orthorhombic InAl2AsSb2 (Imm2, no. 44)
functional: DD-RSH-CAM
calculated widest gap in the density of states around EF: 1.454 eV
calculated E_LUMO − E_HOMO: 1.454 eV

trigonal MgPbSnSe3 (P3m1, no. 156)
functional: HLE16
calculated widest gap in the density of states around EF: 1.114 eV
calculated E_LUMO − E_HOMO: 1.114 eV

orthorhombic YScInN3 (Imm2, no. 44), neutral indium vacancy (V_In), calculated in a cell of 30 atoms
functional: HSEsol
remark: doubtful: the moment doesn't fit the electron count, so bands are partly filled on this k-mesh
calculated widest gap in the density of states around EF: 1.658 eV
calculated E_LUMO − E_HOMO: 0.000 eV
M_tot per cell: 2.011 μ_B
highest spin moment of any atom: 0.394 μ_B

monoclinic CsSiTe3 (Cc, no. 9)
functional: HSE06
calculated widest gap in the density of states around EF: 1.962 eV
calculated E_LUMO − E_HOMO: 1.962 eV